Computed values

Within DFT-PBEsol, the band of the Si-H stretch of SiH bonded to three Si (one mode per cell) at the reacting site before the step N-H* + Hf(NEtMe)4 → N-Hf(NEtMe)3* + HNEtMe on fully passivated Si(100)-2×1 with one NH2 on each dimer atom along one side of the row and one H on each along the other (simulation cell of 1.2 nm²) (remark: not checked against measurements) is found to have an IR intensity per cell from the dynamic dipole normal to the surface of 18 km/mol.
A P atom occupying an O lattice site (P_O) in ferroelectric TaLiO3 in R3c, rhombohedral was studied in DD-RSH-CAM, where its nearest-neighbour distance dNN of P (neighbour: O), charge +7 equals 1.69 Å, its nearest-neighbour distance dNN of P (neighbour: O), charge +5 equals 1.50 Å and its P displacement from the ideal lattice site, charge state +5 equals 1.43 Å.
Within LAK on r2SCAN geometries, a Zn atom (bonded to 4 O; 3.23 Å from the defect) at interstitial H (charge -1; as a hydroxyl; nearest metals Zn at 2.6 Å, Zn at 2.7 Å, Ga at 2.7 Å, In at 2.8 Å and Ga at 2.9 Å) in amorphous In-Ga-Zn oxide (In:Ga:Zn = 1:3:2) (remark: such values missed their lab check; a learned potential made the glass; metals trap two of the electrons, and in HSE06 such forms are almost never as stable as charge +1) is found to have a zinc-67 quadrupolar coupling C_Q of 13.6 MHz.
gaseous GeCl(OEt) (name: chloro(ethoxo)germanium) was studied in binary-encounter-Bethe (BEB) theory on G0W0 levels//ωB97X-D3(BJ) (remark: this method missed its lab check), where its peak electron-impact TICS equals 14.5 Å².
Within r2SCAN+rVV10, the HfO2 (001) facet (monoclinic, aminated, bridging NH2 density 3.8 nm⁻², bridging OH density 3.8 nm⁻²) after an areal HF uptake of 1.9 nm⁻² (cell area 1.05 nm²) (remark: a rebuilt layer, which a real surface needn't reach; the starting surface has a lower form) is found to have a number of broken back bonds per cell of 4.
the surface reaction Ni(CO)4(a) → Ni(CO)3(a) + CO(a) on Si-terminated NiSi2(111) with Ni preadsorbed at 15.6 atoms nm⁻² (A = 1.15 nm²) was studied in RPBE//rev-vdW-DF2 (remark: the saddle is mainly another motion than the bond's breaking), where its reverse activation energy relative to the separately adsorbed products equals 2.73 eV and its transition-state energy relative to the gas-phase reactant equals 0.23 eV.
Within r2SCAN molecular dynamics, the recoil ejection of O from the surface of uncovered (-111) face of ZrO2 in the monoclinic phase (outermost O atom held by 2 O-Zr bonds to the surface, recoil direction 25° from the outward normal with random open azimuth, 1.33 nm² cell, 0 K) (remark: not checked against measurements; a weaker kick sends it skimming sideways, and might free it in the end) is found to have a threshold recoil energy of 13.0 eV and a threshold recoil energy normalized to the frozen-atom removal energy of 1.38.
Mn on Ti's site in rutile TiO2 in P42/mnm (net spin 4 μB at charge -1 and 5 μB at charge -2) was studied in HISS (remark: depends on the cell's size; the host also self-traps holes; such values missed their lab check), where its Eem^vert (h⁺ capture, initial q = -2) equals 1.27 eV.
Within DFT-r2SCAN, an O atom (bonded to 2 In and 1 Ga; 3.22 Å from the defect) at interstitial H (charge -1; as H on metal; nearest metals Ga at 1.7 Å, Zn at 1.8 Å, Ga at 2.7 Å, Ga at 3.1 Å and In at 3.2 Å) in amorphous indium gallium zinc oxide with an atomic ratio of In:Ga:Zn = 2:3:1 (remark: not checked against measurements; a learned potential made the glass; usually not the lowest form at this charge; without the cell's charged background, about 0.2 eV higher per unit of positive charge; with the core hole its sign may differ) is found to have an initial-state contribution to the O 1s binding energy shift from the average over O atoms in the defect-free film of 0.04 eV and a ΔEB(O 1s, initial state) with respect to the same site in the defect-free cell of 0.08 eV.
Within DFT-r2SCAN, an O atom (bonded to 1 In and 2 Ga; 3.88 Å from the defect) at an O vacancy (charge +2; the missing O was bonded to 1 In and 2 Ga; nearest metals Ga at 2.1 Å, Ga at 2.2 Å, In at 2.8 Å, In at 3.4 Å and In at 3.5 Å) in amorphous In-Ga-Zn oxide (In:Ga:Zn = 3:1:1) (remark: such values missed their lab check; a learned potential made the glass) is found to have a NQCC C_Q for ¹⁷O of 4.33 MHz and an asymmetry ηQ of the quadrupole coupling tensor of 0.62.
Within r2SCAN-D4//ωB97X-D3(BJ), the gas-phase oxidative-addition pathway from Mo(C6H6)(CO)2 + CH3OH to MoH(C6H6)(CH3O)(CO)2 (remark: the same calculation in ωB97M-V missed its lab check on activation energies) is found to have a H(TS) − H(separated reactants) at 298 K on the singlet (S = 0) surface of -6.4 kJ mol⁻¹.
Within RPBE-D3//r2SCAN+rVV10, XeF2 adsorbed on fluorinated bixbyite In2O3(111), with 3.4 bridging F per nm² (coverage 0.56 per nm², reacted: split into XeF (on O) and F (on In), 1 Xe-F bond opened) (remark: not checked against measurements; other products may be lower) is found to have a reactive adsorption energy from the gas (negative if exothermic) of -0.76 eV.
Within DFT-r2SCAN, an interstitial Ir atom in a-SiC:H with 42% H (net charge 0, mean of per-cell minimum-energy sites) (remark: the glass is a bond-switching model; charge or spin leaves the guest in some cells) is found to have a net spin moment of 1 Bohr magnetons.
the aqueous reaction of HF with SiF3–NHSiH3 (a molecular model of silicon nitride) to cleave the Si–N linkage (2 additional explicit water molecules, 1 M etchant, associative mechanism) was studied in DLPNO-CCSD(T)/CBS//B3LYP-D4 plus ωB97M-V/SMD solvation (remark: this method missed its lab check), where its ΔG(separated reactants → product complex) at 25 °C equals -53.8 kJ mol⁻¹.
Within PBEsol on r2SCAN geometries, a Zr atom occupying a Si lattice site (Zr_Si) in TiSi in Pnma, orthorhombic (remark: not checked against measurements) is found to have a Zr impurity formation energy, referenced to bulk Zr and bulk Si of 3.74 eV.
Within r2SCAN+rVV10, perovskite CaTiO3 with 2 K for Ca and 1 O vacancy in 8 formula units (lowest arrangement found, stress-free, space group Pm, pseudocubic axes a ≤ b ≤ c) (remark: not checked against measurements; the perovskite cell's tilts and polarity may come from its cation order) is found to have an average cation–anion–cation bond angle between linked octahedra of 160.0 degrees.
Within r2SCAN with semicore states, an In atom (bonded to 6 O at 2.07 to 2.35 Å) in In-Ga-O in the amorphous phase (In:Ga at. ratio 2:1) (pristine structure from quench run 4) (remark: such values missed their lab check, which had only other elements; a learned potential made the glass) is found to have a ¹¹⁵In nuclear quadrupole coupling constant (C_Q) of 246 MHz.
An O atom (bonded to 3 In; 3.36 Å from the defect) at an O vacancy holding one H (charge +1; as H on metal; the missing O was bonded to 3 In; nearest metals In at 1.9 Å, In at 2.1 Å, In at 2.3 Å, In at 3.1 Å and Ga at 3.3 Å) in amorphous In-Ga-Zn oxide (In:Ga:Zn = 2:1:1) was studied in DFT-r2SCAN (remark: not checked against measurements; a learned potential made the glass; without the cell's charged background, about 0.2 eV higher per unit of positive charge; with the core hole its sign may differ), where its initial-state contribution to the O 1s binding energy shift from the average over O atoms in the defect-free film equals -0.71 eV and its ΔEB(O 1s, initial state) with respect to the same site in the defect-free cell equals 0.19 eV.
Within PBEsol on r2SCAN geometries, a Sb atom occupying a C lattice site (Sb_C) in TaC in Fm-3m, cubic (chemical-potential range limited by precipitation of the pure elements or by vacancies forming spontaneously, without other compounds as competing phases) (remark: not checked against measurements; may not be converged with the cell's size) is found to have a Sb impurity formation energy in the Ta-rich limit, referenced to bulk Sb of 7.74 eV and a Sb impurity formation energy in the C-rich limit, referenced to bulk Sb of 8.17 eV.
An O atom (bonded to 4 Zn; 3.35 Å from the defect) at an O vacancy holding one H (charge +1; as H on metal; the missing O was bonded to 3 Ga; nearest metals Ga at 1.8 Å, Ga at 1.9 Å, Ga at 2.5 Å, Zn at 3.4 Å and Zn at 3.6 Å) in amorphous Ga-Zn oxide (Ga:Zn = 1:2) was studied in DFT-r2SCAN (remark: not checked against measurements; a learned potential made the glass; includes a lasting rearrangement of the glass; without the cell's charged background, about 0.2 eV higher per unit of positive charge; with the core hole its sign may differ), where its initial-state contribution to the O 1s binding energy shift from the average over O atoms in the defect-free film equals 0.11 eV and its ΔEB(O 1s, initial state) with respect to the same site in the defect-free cell equals -0.15 eV.
Within rev-vdW-DF2, the reaction Ru(CH2CHCH2)2(cod)* + O* → Ru(cyclo[CCH2CH2CHCHCH2CH2CH])(CH2CHCH2)2* + OH* on Ru(0001) precovered with 7.5 O per nm² (1.59 nm² cell, cod: 1,5-cyclooctadiene) (remark: this method missed its lab check on clean surfaces' barriers; the barrier may be too high, as the path starts above the reactants' lowest state; the clean surface's cell may differ in width) is found to have a coverage-induced shift of the transition-state energy from its clean-surface value, both relative to the gas phase of 1.22 eV.
Within DD-PBE0 on HSE06 geometries, a Be atom occupying an Al lattice site next to a Si atom occupying an Al lattice site (Be_Al–Si_Al) in w-AlN (charge +1, spin 1/2, about Cs symmetry, nucleus: Al with 4 N at 1.87 to 1.90 Å, 1.89 Å from the atom with the most spin, mean of 2 alike) is found to have a quadrupole coupling constant CQ(²⁷Al) of 4.92 MHz and a spin density integrated over the atom's Voronoi cell of -0.002 electrons.
the dissociation step H2(a) → 2 H(a) on Mo(110) bearing an adlayer of 2.3 EtCp per square nanometre (A = 1.75 nm²) was studied in r2SCAN+rVV10//rev-vdW-DF2 (remark: the same calculation in rev-vdW-DF2 missed its lab check on clean surfaces' barriers; the saddle has no imaginary mode on a rigid slab; the saddle is mainly another motion than the bond's breaking; the clean surface's cell may differ in width), where its coverage-induced shift of the transition-state energy from its clean-surface value, both relative to the gas phase equals 0.16 eV.
A Zn atom (bonded to 4 O; 3.06 Å from the defect) at an O vacancy with one H 2.5 Å away (charge -1; as H on metal; the missing O was bonded to 2 In and 2 Zn; the metals nearest to the vacant site are In at 1.7 Å, Zn at 1.8 Å, In at 2.1 Å, Zn at 2.3 Å and Ga at 3.4 Å) in reduced-density amorphous InGaZnO4 (ρ = 5.24 g cm⁻³) was studied in LAK on r2SCAN geometries (remark: such values missed their lab check; a learned potential made the glass; it may ionize in a larger cell; metals trap two of the electrons, and in HSE06 such forms are almost never as stable as charge +1), where its zinc-67 quadrupolar coupling C_Q equals -10.9 MHz.